Calculated properties

Formula  Space group  Case  Method  E_vac − E_VBM [eV]
Sr3Al2N4  Pnna  (001) surface plane  r²SCAN  2.30
TiOI2  Cmc2_1  (210) surface plane  r²SCAN  6.99
MgCd2As6O18  R-3m  (11-23) surface plane  r²SCAN+rVV10  7.75
KBa2CuB12Se2  C222_1  (100) surface plane  r²SCAN  4.44
GdLuO3  Pnma  (121) surface plane  r²SCAN  5.89
NaBa2SrCaB3N6  C2/m  (100) surface plane  r²SCAN  4.13
LiCu3Zr2O6  P63/mcm  (11-20) surface  r²SCAN  5.24
LaB3O6  R-3c  (10-14) surface  r²SCAN+rVV10  7.40